Calculated properties

| Crystal | Symmetry | Case | Theory | Remark | Local Arrhenius slope at 300 °C, as an activation energy, of the net-transport (not tracer) diffusivity of Hf in the b direction [eV] | log10 D_Hf (cm²/s) at 100 °C, ∥ b, net transport, not tracer | log10 D_Hf (cm²/s) at 300 °C, ∥ b, net transport, not tracer | log10 D_Hf (cm²/s) at 400 °C, ∥ b, net transport, not tracer |
|---|---|---|---|---|---|---|---|---|
| HfAl | Cmcm | 0.2 at.% excess Al | PBEsol + transition-state theory with r2SCAN vibrations | the same calculation in r2SCAN missed its lab check on diffusion in compounds; a lower path may exist | 4.12 | -57.7 | -38.5 | -33.1 |